{"compound": "Y-Pd-Sn compound YPdSn", "space_group": "P6̄2m", "system": "zirconium substitutional on yttrium (Zr(Y)), 16.7% Zr substitution", "method": "DFT (LDA)", "density of states N(E) averaged over approximately EF ± 0.4 eV [states/eV per atom]": 0.399}
{"compound": "Ta-Ni compound Ta₃Ni", "space_group": "Pm3̄n", "system": "iron substitutional on nickel (Fe(Ni)), substituted fraction x = 1/8", "method": "DFT (r2SCAN)", "density of states N(E) averaged over approximately EF ± 0.4 eV [states/eV per atom]": 0.870}
{"compound": "Ti-Au compound TiAu₄", "space_group": "C2/m", "system": "lithium substitutional on titanium (Li(Ti)), substituted fraction x = 1/6", "method": "DFT (LDA)", "density of states N(E) averaged over approximately EF ± 0.4 eV [states/eV per atom]": 0.416}
{"compound": "Sr-Zn-Sn compound Sr₃Zn₂Sn₄", "space_group": "C2/m", "system": "antimony substitutional on tin (Sb(Sn)) (3-fold site), substituted fraction x = 1/12", "method": "DFT (r2SCAN)", "density of states N(E) averaged over approximately EF ± 0.4 eV [states/eV per atom]": 0.264}